First-principles data

Compound & Symmetry & Case & Method & Remark & Result \\
\hline
Zr3SnO8 & P-43m, cubic & - & DD-r²SCANH & - & theoretical maximum bandgap in the neighbourhood of the Fermi energy 6.434 eV; theoretical gap between the highest occupied and lowest unoccupied levels 6.434 eV \\
Li2BrI & I-42d, tetragonal & - & SevenNet-l3i5 (machine-learned potential) & without LO-TO splitting & ω_max(Γ) 327 1/cm \\
Y3ScAg2(110) surface & P4/mmm, tetragonal & 10.0 Å thick & DFT (PBEsol) & - & workfunction 3.17 eV \\
MnPd10(001) surface & C2/m, monoclinic & 17.7 Å thick & DFT (PBEsol) & - & near-Fermi-level density of states (DOS, window half-width ≈ 0.2 eV) 1.628 states/eV per atom; spin polarization P close to the Fermi level 8.96 %; maximum atom-resolved spin moment 3.879 Bohr magnetons \\